Calculated properties

LDA run on intermetallic MnCo5 (space group P4/mmm), (101) surface, 4.7 Å thick film finished: density of states within about 0.2 eV of the Fermi energy = 1.295 states/eV per atom, spin polarisation of the electronic states near the Fermi level = -50.20 %, maximum local spin moment = 3.145 μB
HISS run on intermetallic ZrGa2Al (space group I-4m2), (100) surface, 7.7 Å thick film finished: density of states within about 0.2 eV of the Fermi energy = 0.386 states/eV per atom
r2SCAN+SOC run on Rb2TcBr2I4 (space group C2/m), (001) surface, 6.3 Å film finished: density of states within about 0.2 eV of the Fermi energy = 1.268 states/eV per atom
PBEsol run on Cr2GaC (space group R3m) finished: density of states within about 0.2 eV of the Fermi energy = 0.715 states/eV per atom, mean Fermi velocity ⟨vF⟩ = 2.854 10⁵ m/s, shear modulus (VRH average) = 139.6 GPa, E_VRH = 342.2 GPa, c11 = 387.6 GPa, c12 = 97.75 GPa
PBEsol run on gold copper germanide Au5Cu4Ge (space group P4/mmm) finished: density of states within about 0.2 eV of the Fermi energy = 0.293 states/eV per atom
HSE06 run on intermetallic Pt3Al2 (space group P6_3/mmc), (10-11) surface, 8.8 Å thick film finished: density of states within about 0.2 eV of the Fermi energy = 0.239 states/eV per atom
HSE06 run on strontium palladium antimonide SrPd2Sb (space group Pnma), (010) surface, 10.6 Å thick film finished: density of states within about 0.2 eV of the Fermi energy = 0.233 states/eV per atom
r2SCAN+rVV10 run on intermetallic Ca3Mg2Al (space group P4/mmm) finished: density of states within about 0.2 eV of the Fermi energy = 0.638 states/eV per atom
PBEsol run on zirconium nitride Zr2N (space group I4_1/amd), (001) surface, 4.8 Å thick film finished: density of states within about 0.2 eV of the Fermi energy = 0.603 states/eV per atom
r²SCAN run on cobalt tungsten phosphide CoWP2 (space group P6_3/mmc), (11-20) surface, 8.2 Å thick film finished: density of states within about 0.2 eV of the Fermi energy = 0.634 states/eV per atom
PBEsol run on intermetallic CaTi2Ir2 (space group I4/mmm), (100) surface, 4.2 Å thick film finished: density of states within about 0.2 eV of the Fermi energy = 1.117 states/eV per atom
r²SCAN run on CsCl-type LaAg (space group Pm-3m), (110) surface, 8.0 Å film finished: density of states within about 0.2 eV of the Fermi energy = 1.024 states/eV per atom
HSEsol run on manganese nickel gold nitride Mn4NiAuN2 (space group P-6m2), (11-20) surface, 4.2 Å thick film finished: density of states within about 0.2 eV of the Fermi energy = 0.194 states/eV per atom, spin polarisation of the electronic states near the Fermi level = 27.32 %, maximum local spin moment = 3.714 μB
HSEsol run on Sc4BBrCl4 (space group C2/m), (010) surface, 5.3 Å thick film finished: density of states within about 0.2 eV of the Fermi energy = 0.300 states/eV per atom
HSE06 run on La2Sc2Sb2P (space group I4/mmm), (100) surface, 12.0 Å film finished: density of states within about 0.2 eV of the Fermi energy = 0.728 states/eV per atom
HSE03+SOC run on intermetallic YZrBi (space group I4/mmm) finished: density of states within about 0.2 eV of the Fermi energy = 0.895 states/eV per atom
r²SCAN run on ZrV2 (space group P63/mmc), (10-10) surface, 4.5 Å film finished: density of states within about 0.2 eV of the Fermi energy = 1.282 states/eV per atom
HSE06 run on CoPtCu4 (space group P-3m1), (10-10) surface, 13.5 Å film finished: density of states within about 0.2 eV of the Fermi energy = 0.290 states/eV per atom, spin polarisation of the electronic states near the Fermi level = -5.52 %, maximum local spin moment = 2.229 μB
MS-PBEl run on zirconium niobium silicide ZrNbSi (space group Pnma), (010) surface, 5.4 Å thick film finished: density of states within about 0.2 eV of the Fermi energy = 0.857 states/eV per atom
HSE06 run on GdCu2Ge2 (space group I4/mmm) finished: density of states within about 0.2 eV of the Fermi energy = 0.191 states/eV per atom, spin polarisation of the electronic states near the Fermi level = -2.10 %, maximum local spin moment = 7.110 μB
HISS run on intermetallic Pt4In (space group Imma) finished: density of states within about 0.2 eV of the Fermi energy = 0.461 states/eV per atom
LDA run on intermetallic BaPdCuGa2 (space group P4/nmm), (110) surface, 6.5 Å thick film finished: density of states within about 0.2 eV of the Fermi energy = 0.442 states/eV per atom
r²SCAN run on Sc2InN (space group P63/mmc), (10-10) surface, 14.0 Å film finished: density of states within about 0.2 eV of the Fermi energy = 0.636 states/eV per atom
EV93 run on intermetallic Fe3Co (space group P4/nmm) finished: density of states within about 0.2 eV of the Fermi energy = 0.412 states/eV per atom, spin polarisation of the electronic states near the Fermi level = -28.24 %, maximum local spin moment = 2.703 μB
HSEsol run on manganese nickel germanide MnNi4Ge (space group C2/m), (100) surface, 7.5 Å thick film finished: density of states within about 0.2 eV of the Fermi energy = 0.213 states/eV per atom, spin polarisation of the electronic states near the Fermi level = -16.16 %, maximum local spin moment = 3.896 μB
mBEEF run on UGe3 (space group Pm-3m), (111) surface, 9.6 Å film finished: density of states within about 0.2 eV of the Fermi energy = 1.439 states/eV per atom
HSE06 run on Sc5SeS5 (space group C2/m), (100) surface, 16.4 Å film finished: density of states within about 0.2 eV of the Fermi energy = 0.273 states/eV per atom
HSE12 run on lanthanum cobalt palladium phosphide LaCoPdP2 (space group P4/nmm) finished: density of states within about 0.2 eV of the Fermi energy = 0.243 states/eV per atom
PBEsol run on Pd2CuAl3 (space group P4/mmm), (110) surface, 8.6 Å film finished: density of states within about 0.2 eV of the Fermi energy = 0.320 states/eV per atom
PBEsol run on CoPdNi2 (space group R3m) finished: density of states within about 0.2 eV of the Fermi energy = 1.246 states/eV per atom, mean Fermi velocity ⟨vF⟩ = 2.815 10⁵ m/s, spin polarisation of the electronic states near the Fermi level = -70.63 %, maximum local spin moment = 1.819 μB
r²SCAN run on lithium osmium chloride Li2OsCl6 (space group R-3) finished: density of states within about 0.2 eV of the Fermi energy = 0.500 states/eV per atom, spin polarisation of the electronic states near the Fermi level = -100 %, maximum local spin moment = 1.313 μB
r2SCAN+rVV10 run on scandium sulfide Sc4S (space group R-3m), (10-11) surface, 8.8 Å thick film (remark: doubtful: the cells may differ in a second way, such as a distortion that only some of them made, so their differences needn't come from the stated change) finished: density of states within about 0.2 eV of the Fermi energy = 1.285 states/eV per atom